Mg5ZnO6 (space group P-6m2), +1% biaxial strain in the (11-20) plane
functional: DFT (r2SCAN)
cell parameter a: 3.494 Å
length of lattice vector c: 12.74 Å
ρ: 3.525 g/cm³
average nearest-neighbor distance: 2.006 Å
minimum first-shell coordination distance d_min of Mg: 2.006 Å
distance from magnesium to the furthest atom in its first coordination sphere: 2.137 Å

Al5 As1 Sb4 (space group R3m)
functional: hybrid DFT (HSE06)
cell parameter a: 4.295 Å
length of lattice vector c: 52.64 Å
ρ: 4.128 g/cm³
average nearest-neighbor distance: 2.605 Å
minimum first-shell coordination distance d_min of As: 2.471 Å
distance from arsenic to the furthest atom in its first coordination sphere: 2.579 Å

Cs2SrF4 (space group I4/mmm), +0.5% biaxial strain in the (001) plane
functional: DFT (r2SCAN)
cell parameter a: 4.758 Å
length of lattice vector c: 14.90 Å
ρ: 4.229 g/cm³
average nearest-neighbor distance: 2.519 Å
minimum first-shell coordination distance d_min of Cs: 2.854 Å
distance from cesium to the furthest atom in its first coordination sphere: 2.854 Å

Ag3Al (space group I4/mmm)
functional: DFT (r2SCAN)
cell parameter a: 4.037 Å
length of lattice vector c: 8.167 Å
ρ: 8.750 g/cm³
average nearest-neighbor distance: 2.854 Å
measured: Ag3Al (Mn type (cP20), P4332): density 8.7 g/cm³